First-principles data

HSE06 predicts that a near-interface V_Si decorated with H at the HfSiO$_{4}$–Si(001) interface (3.1 Å into the Si from interface 1, the upper (001) face of Si against HfSiO4) (remark: one site in one model; includes a wider rearrangement of the stack; the defect moves or rebonds away from this site; not checked against measurements) has a detachment energy of hydrogen as a free atom, with the charge state staying at 0 of 1.89 eV, a detachment energy of hydrogen as a free atom, with the charge state staying at -1 of 2.50 eV, a BE relative to gas-phase atomic H (E$_{F}$ = (E$_{C}$ + E$_{V}$)/2 of Si, positive = favorable binding) of 1.89 eV and a BE relative to gas-phase atomic H (E$_{C}$ − E$_{F}$ = 0 in Si, positive = favorable binding) of 2.27 eV. HSE06 predicts that a regular Ge-Ge bond with added H near the interface of nitrided GeO$_{2}$ on Ge(001) (1.1 Å into the Ge from interface 2) (remark: one site in one model; the passivant doesn't stay bonded at the defect; not checked against measurements) has a binding energy E$_{b}$ with respect to a free H atom (E$_{F}$ at the Ge VBM, E$_{b}$ > 0 if bound) of 2.50 eV and a BE relative to gas-phase atomic H (E$_{F}$ = (E$_{C}$ + E$_{V}$)/2 of Ge, positive = favorable binding) of 2.17 eV. HSE06 gives C on O's site with added H near the interface of amorphous SiO2 on amorphous InGaZnO4 (6.4 Å into the amorphous InGaZnO4 from interface 2) (remark: one site in one model; includes a wider rearrangement of the stack; an unsure charge correction; not checked against measurements) a detachment energy of hydrogen as a free atom, with the charge state staying at +5 of 5.28 eV and an E$_{b}$(H) at E$_{F}$ = E$_{C}$ of a-InGaZnO$_{4}$ (vs. free H atom, E$_{b}$ > 0 means bound) of 3.21 eV. HSE06 gives an N dangling bond plus added H (two Si back-bonds) near the Si$_{3}$N$_{4}$/GaN polar-face interfaces (2.7 Å into the amorphous Si3N4 from interface 1, the Ga face, (0001), of GaN against Si3N4) (remark: one site in one model; a lower structure may be missing; not checked against measurements) a binding energy relative to an isolated H atom with the Fermi level at midgap of GaN (positive = bound) of 4.44 eV and a binding energy with respect to free atomic hydrogen for a Fermi level at the GaN conduction-band edge (positive means favourable) of 2.83 eV. HSE06 gives O on N's site with added H near the interface of pseudomorphic Al0.25Ga0.75N on GaN(0001) (3.4 Å into the Al0.25Ga0.75N from interface 1, the Ga face, (0001), of GaN against Al0.25Ga0.75N) (remark: one site in one model; its depth differs with its charge; not checked against measurements) a binding energy relative to an isolated H atom (positive if bound) with the Fermi level at the valence band maximum of GaN of 2.76 eV and a binding energy relative to an isolated H atom with the Fermi level at midgap of GaN (positive = bound) of 1.15 eV. HISS predicts that an O vacancy with added H near the interface of amorphous HfO2 on amorphous SiO2 (2.0 Å into the amorphous HfO2 from interface 1) (remark: one site in one model; a nearby site is lower; a lower state of another sort isn't counted; not checked against measurements) has a detachment energy of hydrogen as a free atom, with the charge state staying at +1 of 3.89 eV. HISS gives an In dangling bond (backed by two As and two O) with added H near the interface of Al2O3 on In-terminated InAs(001) (1.0 Å into the InAs from interface 1, the upper cation-terminated (001) face of InAs against Al2O3) (remark: one site in one model; a lower structure may be missing; not checked against measurements) a binding energy with respect to free atomic hydrogen for a Fermi level at the InAs conduction-band edge (positive means favourable) of 0.85 eV. r2SCAN+rVV10 gives an S vacancy with added H near the interface of amorphous HfO$_{2}$ on monolayer MoS$_{2}$ (1.5 Å into the monolayer MoS2 from interface 1) (remark: one site in one model; the passivant doesn't stay bonded at the defect; a broken-symmetry spin state; its depth differs with its charge; not checked against measurements) a detachment energy of hydrogen as a free atom, with the charge state staying at 0 of 3.34 eV.